First-principles data

Crystal  Symmetry  System  Theory  Remark  Result
MgRh2Al intermetallic  P4/mmm, no. 123  point defect Cd(Mg), sublattice concentration 1/8  DFT-PBEsol  -  density of electronic states g(E) within roughly 0.4 eV on either side of the Fermi level 0.327 states/eV per atom
zirconium aluminum nitride (Zr3AlN2)  P6_3/mmc, no. 194  point defect Sn(Zr) (6-fold site), sublattice concentration 1/24  DFT-PBEsol  doubtful: the cell's symmetry or starting geometry may have kept it from a lower structure  density of electronic states g(E) within roughly 0.4 eV on either side of the Fermi level 0.455 states/eV per atom
TaNb6C3N4  Cm  F substituting for N (site 4 of 4), 1 in 12  DFT-HSE06  -  density of electronic states g(E) within roughly 0.4 eV on either side of the Fermi level 0.348 states/eV per atom
barium gallium aluminum germanide (Ba2Ga3Al4Ge)  P-4m2, no. 115  -  BEEF-vdW  -  density of electronic states g(E) within roughly 0.4 eV on either side of the Fermi level 0.274 states/eV per atom
hP12-WB2  P6_3/mmc, no. 194  -  HSE12s  -  density of electronic states g(E) within roughly 0.4 eV on either side of the Fermi level 0.230 states/eV per atom
HfNb3WC5  R3m  neutral Hf-on-Nb antisite (site 1 of 3), 40-atom cell  DFT-HSE06  -  density of electronic states g(E) within roughly 0.4 eV on either side of the Fermi level 0.259 states/eV per atom
Ta3V3Rh2  R32  neutral Rh vacancy, 32-atom cell  rev-vdW-DF2  -  density of electronic states g(E) within roughly 0.4 eV on either side of the Fermi level 1.008 states/eV per atom
HfZr3Co4Ni4In4  P-43m, no. 215  -  DFT-HSE06  -  density of electronic states g(E) within roughly 0.4 eV on either side of the Fermi level 0.149 states/eV per atom; spin polarisation in the vicinity of the Fermi level 80.02 %; largest on-site spin moment 1.798 Bohr magnetons; ΔH_mix relative to HfCoNiIn (F-43m) and ZrCoNiIn (F-43m) 0.054 meV/atom
calcium copper oxide (CaCu2O3)  Pmmn, no. 59  point defect Pb(Cu), sublattice concentration 1/16  HSE12s  -  density of electronic states g(E) within roughly 0.4 eV on either side of the Fermi level 0.189 states/eV per atom
SrPdAuSn2 intermetallic  Cmme, no. 67  point defect Bi(Sn) (4-fold site), sublattice concentration 1/12  SG4  -  density of electronic states g(E) within roughly 0.4 eV on either side of the Fermi level 0.446 states/eV per atom
Ba2Pd4SnSb3  P-4m2  -  r2SCAN+SOC  -  density of electronic states g(E) within roughly 0.4 eV on either side of the Fermi level 0.502 states/eV per atom
ScNiLiAl  Imm2  -  DFT-r2SCAN  -  density of electronic states g(E) within roughly 0.4 eV on either side of the Fermi level 0.723 states/eV per atom; G_Hill 53.27 GPa; modulus of elasticity (Hill average) 134.5 GPa; νH 0.263; aggregate compressional wave velocity VP 6.492 km s⁻¹; transverse sound velocity vt of the polycrystalline aggregate 3.683 km s⁻¹
iridium silicide (Ir2Si)  Pnma, no. 62  point defect Cu(Si), Cu doping level: 25%  DFT (LDA)  -  density of electronic states g(E) within roughly 0.4 eV on either side of the Fermi level 0.632 states/eV per atom
Mg3Y3PtCuZn  P3, no. 143  -  DFT-r2SCAN  -  density of electronic states g(E) within roughly 0.4 eV on either side of the Fermi level 0.737 states/eV per atom
Ti8MoWRh6 intermetallic  I4/mmm, no. 139  -  DFT-PBEsol  -  density of electronic states g(E) within roughly 0.4 eV on either side of the Fermi level 0.924 states/eV per atom; ΔH_mix relative to Ti4MoRh3 (P4/mmm) and Ti4WRh3 (P4/mmm) 0.943 meV/atom
copper chromium selenide (CuCr5Se8)  I-4m2, no. 119  point defect Va(Se) (q = 0) (next to 3 Cr and 1 Cu), supercell size: 28 atoms  DFT-PBEsol  -  density of electronic states g(E) within roughly 0.4 eV on either side of the Fermi level 0.314 states/eV per atom; spin polarisation in the vicinity of the Fermi level 94.17 %; total spin magnetic moment of the cell 32 Bohr magnetons; largest on-site spin moment 3.259 Bohr magnetons
TaIr  P4/mmm  Nb substituting for Ta, 6.25% Nb  DFT (LDA)  -  density of electronic states g(E) within roughly 0.4 eV on either side of the Fermi level 0.756 states/eV per atom
TiPt5 intermetallic  P2/m, no. 10  -  SCAN+rVV10  -  density of electronic states g(E) within roughly 0.4 eV on either side of the Fermi level 0.773 states/eV per atom
Sr2Pd4PSb3  P-4m2, no. 115  -  v2-sregTM  -  density of electronic states g(E) within roughly 0.4 eV on either side of the Fermi level 0.486 states/eV per atom
barium scandium tin oxide (Ba3ScSn2O9)  P-3m1, no. 164  point defect F(O) (next to 2 Sn), sublattice concentration 1/18  DFT-r2SCAN  -  density of electronic states g(E) within roughly 0.4 eV on either side of the Fermi level 0.477 states/eV per atom
La2Ir2Ni intermetallic  C2/m, no. 12  point defect Co(Ir), sublattice concentration 1/12  HISS  -  density of electronic states g(E) within roughly 0.4 eV on either side of the Fermi level 0.409 states/eV per atom
titanium aluminum oxide (TiAlO3)  Pnma, no. 62  -  DFT-PBEsol  -  density of electronic states g(E) within roughly 0.4 eV on either side of the Fermi level 0.431 states/eV per atom; spin polarisation in the vicinity of the Fermi level 97.03 %; largest on-site spin moment 0.906 Bohr magnetons; ΔH_mix relative to Al2O3 (Pbcn) and Ti2O3 (Pbcn) 73.02 meV/atom
Ba4SbS2  P2_1/m, no. 11  point defect Sb(S) (q = 0), supercell size: 28 atoms  DFT-PBEsol  -  density of electronic states g(E) within roughly 0.4 eV on either side of the Fermi level 0.520 states/eV per atom
tantalum sulfide (TaS2)  -  point defect N(S) in a sheet, N doping level: 7.14%  MS-B86bl  doubtful: the average over energy may be far from the value at the Fermi level itself, and can even change the other way  density of electronic states g(E) within roughly 0.4 eV on either side of the Fermi level 0.271 states/eV per atom